First-principles data

Crystal, Symmetry, Method, net magnetization [μ_B/atom], measured
monoclinic Tl₃Np₂VS₆, "C2/m, #12", r²SCAN, 0.83, -
orthorhombic Zr₃Fe₂Si₃, "Cmcm, #63", r²SCAN, 0.00, -
La5PdSe8, I-4, r2SCAN+rVV10, 0.00, -
Na2Ce2TiSiO6(CO3)2, P-1, r2SCAN+U, 0.10, -
monoclinic MoCr₅Rh₆, "P2/m, #10", r²SCAN, 0.00, -
FrGdCdSe3, Cmcm, r2SCAN+rVV10, 0.00, -
orthorhombic Fe₂PtO₆, "Pnnm, #58", r2SCAN+U, 0.00, -
monoclinic CsCeGeSe₄, "P2₁, #4", r2SCAN+rVV10, 0.14, -
cubic YbRhF₆, "Fm3̄m, #225", r²SCAN, 0.12, -
cubic HfCoNiGa, "F4̄3m, #216", r²SCAN, 0.49, -
tetragonal Ta₅Mo₄Ni, "P4/mmm, #123", r²SCAN, 0.00, -
monoclinic Cs₂HgNbCl₆, "C2/m, #12", r2SCAN+rVV10, 0.10, -
ScMg5, P4/mmm, r²SCAN, 0.12, -
triclinic MgIn₂VO₆, "P1, #1", r2SCAN+U, 0.10, -
orthorhombic TiTaO₄, "Cmmm, #65", r2SCAN+U, 0.00, -
monoclinic Ce₂PuN₂Te₂, "C2/m, #12", r²SCAN, 0.86, -
monoclinic InUS₄, "P2/m, #10", r2SCAN+rVV10, 0.00, -
tetragonal Ti₄Sb₂N, "I4/mmm, #139", r²SCAN, 0.05, -
hexagonal MnGaAm₃S₇, "P6₃, #173", r²SCAN, 1.50, -
CoNi3, Pmmm, r²SCAN, 1.00, "CoNi3 (Fm-3m): saturation moment per atom 0.9 μB (extrapolated to 0 K and infinite field, magnetic induction)"
monoclinic CrBr₂·2H₂O, "C2/m, #12", r2SCAN+U+rVV10, 0.44, -
tetragonal Hf₂NbAl, "P4/mmm, #123", r²SCAN, 0.00, -
hexagonal La₁₀Ga₃Sb₃, "P6̄2m, #189", r²SCAN, 0.34, -
triclinic Cu₃AuF₈, "P1̄, #2", r2SCAN+U, 0.00, -
Lu2CuO4, I4/mmm, r2SCAN+U, 0.00, -
orthorhombic Y₃RhGe₂, "Pnma, #62", r²SCAN, 0.06, -
orthorhombic Ag₂MnGeTe₄, "Pmn2₁, #31", r2SCAN+rVV10, 0.00, -
PuCoC2, Amm2, r²SCAN, 0.00, -
hexagonal ZrFe₃Ge₂, "P6₃/mmc, #194", r²SCAN, 0.00, -
orthorhombic CsGdSiS₄, "P2₁2₁2₁, #19", r2SCAN+rVV10, 0.00, -
monoclinic La₂Pt, "C2/m, #12", r²SCAN, 0.16, -
triclinic BaCrSn₂Cl₈, "P1̄, #2", r2SCAN+U+rVV10, 0.00, -